| Formula | Space group | System | Functional | Remark | Work function Φ [eV] |
|---|---|---|---|---|---|
| Sn2Se3 | R-3c | (10-11) surface, 8.7 Å film | r2SCAN | - | 5.28 |
| (11-20)-oriented Ag3Cu4 surface | R-3m, #166 | 5.5 Å thin film | PBEsol | doubtful: the k-mesh, or the interpolation on it, may be too coarse | 4.39 |
| (10-10)-oriented SrZn2 surface | P6_3/mmc, #194 | 10.0 Å thin film | HSE06 | - | 2.43 |
| Sc5Bi | Cmmm | (100) surface, 6.7 Å film | PBEsol | - | 3.29 |
| BaYAg2 | P4/mmm | (110) surface, 8.0 Å film | r2SCAN | - | 2.61 |
| (0 0 1)-oriented MnCo2 surface | Cmcm, #63 | 7.8 Å thin film | vdW-DF2 | doubtful | 5.41 |
| (11-20)-oriented Ta4Mo3 surface | R3m, #160 | 11.3 Å thin film | BEEF-vdW | - | 4.81 |
| TaV5C4 | C2/m | (100) surface, 12.3 Å film | r2SCAN+SOC | - | 4.40 |
| (11-20)-oriented BeHfSi surface | P6_3/mmc, #194 | 7.4 Å thin film | PBEsol | - | 4.70 |
| (11-20)-oriented IrB3 surface | P-6m2, #187 | 8.7 Å thin film | HSE06 | - | 5.60 |
| TiPtSi2 | Pmn21 | (100) surface, 4.0 Å film | r2SCAN | - | 4.65 |
| (10-10)-oriented Y3Ni2AuIn3 surface | P-62m, #189 | 19.5 Å thin film | r2SCAN | - | 3.45 |
| (1 0 0)-oriented CaRh2Al2 surface | P4/nmm, #129 | 8.5 Å thin film | r2SCAN+rVV10 | - | 4.04 |
| ScAu5 | C2/m | (010) surface, 8.1 Å film | BLYP | - | 4.24 |
| Si2Te | - | Bi_Te in a sheet, on 1 of 8 sublattice sites | PBEsol | doubtful: the k-mesh, or the interpolation on it, may be too coarse | 4.06 |
| BaIrAs2 | Cmcm | (001) surface, 9.0 Å film | HSE06 | - | 3.41 |